Calculated properties

formula & symmetry & functional & mean atomic volume [Å3/atom] \\
\hline
Ni3Pd3AgBi intermetallic & No. 38 & PET-OMat-S (machine-learned potential) & 15 \\